DFT results

r2SCAN run on NbSb3(PO4)6 (space group No. 146) finished: Vzz at the Nb nucleus = 3.31 ×10²¹ V/m², EFG asymmetry (Nb) = 0.00, magnitude of the Nb quadrupole coupling constant = 25.6 MHz, highest zero-field quadrupole resonance frequency of the Nb nuclei = 4.26 MHz
r2SCAN run on La2PdPt3Sn2 (space group P3m1) finished: plasma frequency = 4.97 eV, Fermi velocity vF (rms) = 6.43 ×10⁵ m/s, product of resistivity and mean free path = 13.5 ×10⁻¹⁶ Ω m², ωp,min = 3.90 eV, largest intraband plasma frequency = 5.43 eV, product of resistivity and electron mean free path along the most favourable axis = 11.6 ×10⁻¹⁶ Ω m²
r2SCAN run on KLiHgS2 (space group I-4m2) finished: avg. Bader vol. (K) = 22.6 Å3, avg. Bader vol. (Li) = 3.6 Å3, avg. Bader vol. (Hg) = 24.7 Å3, avg. Bader vol. (S) = 33.0 Å3
r2SCAN run on ordered Zr0.25Ti0.75Pd3 (space group No. 123) finished: perceptual lightness L* = 85, a* value = -2, CIELAB b* (+ yellow, − blue) = 7, CIE 1976 a,b chroma = 7
r2SCAN run on Nb2FeCoIr2Zn2 (space group P-4m2) finished: plasma frequency = 2.66 eV, Fermi velocity vF (rms) = 2.62 ×10⁵ m/s, product of resistivity and mean free path = 21.7 ×10⁻¹⁶ Ω m², ωp,min = 2.40 eV, largest intraband plasma frequency = 2.79 eV, product of resistivity and electron mean free path along the most favourable axis = 19.9 ×10⁻¹⁶ Ω m²
r2SCAN+U run on CrTi2(PO4)3 (space group No. 15) finished: heat of formation = -2.70 eV/atom
r2SCAN run on Sc2MnGe2 (space group No. 127) finished: perceptual lightness L* = 71, a* value = 0.00, CIELAB b* (+ yellow, − blue) = 0.00, CIE 1976 a,b chroma = 0.00
r2SCAN run on Nb4GaGe (space group No. 124) finished: absorptive part of the interband relative permittivity at 3 eV = 16, absorptive part of the interband relative permittivity at 5 eV = 11